DFT results

r2SCAN+rVV10 run on Ni2AgCuIn8(1 1 0) surface (P422, No. 89), 13.9 Å film finished: work function = 4.59 eV
HSE run on Au6Ag2In(0 1 0) surface (C2/m, No. 12), 4.2 Å film (remark: doubtful: it includes the strain energy of another functional's geometry) finished: surface energy = 0.87 J/m2
PBEsol+DMFT run on Ta3MoC2 (P3m1), neutral Ta vacancy (site 1 of 3), 24-atom cell finished: largest lasting moment of a d shell in the paramagnet = 0.117 μB, largest instantaneous moment of a d shell = 1.761 μB
GGA-PBEsol run on Hf2CBi(11-20) surface (P6_3/mmc, No. 194), 8.5 Å film (remark: doubtful) finished: density of states within about 0.2 eV of the Fermi level = 0.505 states/eV per atom
rVV10 run on HfSeH2 (R-3m, No. 166), neutral missing Hf atom (VHf), 32-atom cell (remark: doubtful: the moment doesn't fit the electron count, so bands are partly filled on this k-mesh) finished: theoretical widest gap near the Fermi level = 0.250 eV, theoretical gap between filled and empty levels = 0.000 eV
HSE run on Ca2CuGe2(0 1 0) surface (C2/m, No. 12), 6.5 Å film finished: theoretical band gap = 0.00 eV
GGA-PBEsol run on rocksaline MgMoN2, substitutional Pd impurity at the Mg site (PdMg), 1 in 8 finished: substitution energy = 5.09 eV
r2SCAN+rVV10 run on enargite-type Cu3SbS4, substitutional Cr impurity at the Cu site (CrCu) (site 1 of 2), 1 in 12 finished: substitution energy = -0.01 eV
rev-vdW-DF2 run on Co9Se8 (I4/mmm), neutral Co interstitial, 34-atom cell finished: density of states within about 0.4 eV of the Fermi level = 0.604 states/eV per atom, spin polarisation near the Fermi level = -7.77 %, net spin moment of the cell = 0.942 μB, largest spin moment on one atom = 0.797 μB
r2SCAN+rVV10 run on Y6GaSn2 (P-62m, No. 189), neutral missing Sn atom (VSn), 27-atom cell, from the pure elements finished: formation energy = 3.41 eV
HSE run on Ti3V2C5 (C2/m) finished: density of states within about 0.4 eV of the Fermi level = 0.248 states/eV per atom
MACE-MPA-0 (machine-learned potential) run on Sc2SbSe (R-3m, No. 166) finished: volume = 23.0 Å³/atom
r2SCAN0 run on Ga4Al2N5P (Cm), neutral N vacancy (site 3 of 5), 36-atom cell finished: theoretical widest gap near the Fermi level = 1.570 eV, theoretical gap between filled and empty levels = 1.570 eV, net spin moment of the cell = 0.994 μB, largest spin moment on one atom = 0.106 μB
rev-vdW-DF2 run on Zr3S4Te2 (P3m1, No. 156), neutral missing Zr atom (VZr) (site 2 of 3), 36-atom cell, from the pure elements (remark: doubtful: it includes the strain energy of another functional's geometry) finished: formation energy = 4.85 eV
r2SCAN+D4 run on La5InTe4 (I4/m, No. 87), neutral In self-interstitial (In_i), 30-atom cell finished: density of states within about 0.4 eV of the Fermi level = 0.519 states/eV per atom
GGA-PBEsol run on FrKCl2 (R-3m, No. 166), substitutional Ba impurity at the K site (BaK), 1 in 7 (remark: doubtful: the moment doesn't fit the electron count, so bands are partly filled on this k-mesh) finished: net spin moment of the cell = 0.750 μB, largest spin moment on one atom = 0.077 μB
PET-OMAD-S+D3(BJ) (machine-learned potential) run on NaAg2Cl3 (I4/mmm) finished: elastic constant C44 = 7.13 GPa, Poisson's ratio (Hill average) = 0.382, longitudinal speed of sound in a polycrystal = 3.669 km/s, transverse speed of sound in a polycrystal = 1.601 km/s, elastic Debye temperature = 199.3 K
GGA-PBEsol run on Si5Ge2Sn3 (Imm2, No. 44), substitutional S impurity at the Ge site (SGe) (next to 4 Sn), 1 in 6 finished: theoretical widest gap near the Fermi level = 0.291 eV, theoretical gap between filled and empty levels = 0.291 eV
r2SCAN+SOC run on Ti2TaRu6Al3 (P-3m1), neutral Ti-on-Al antisite (site 1 of 2), 36-atom cell finished: density of states within about 0.4 eV of the Fermi level = 0.578 states/eV per atom
MS0 run on Ga3Al5Sb8 (R3m) (remark: doubtful: it includes the strain energy of another functional's geometry) finished: formation energy = -0.21 eV/atom
DFT-LDA run on In6PSb5 (C2), (100) surface, 20.4 Å film (remark: doubtful: it includes the strain energy of another functional's geometry) finished: surface energy = 0.55 J/m2
vdW-DF2 run on Ti2AgCu3(11-20) surface (P3m1, No. 156), 8.1 Å film finished: density of states within about 0.2 eV of the Fermi level = 0.884 states/eV per atom
vdW-DF2 run on CaCu8As4 (I4/m), neutral Cu interstitial, 26-atom cell, from the pure elements (remark: doubtful: it includes the strain energy of another functional's geometry) finished: formation energy = 1.55 eV
HSE run on SrYAuSe3(0 1 0) surface (P2_1/m, No. 11), 8.2 Å film finished: theoretical band gap = 2.82 eV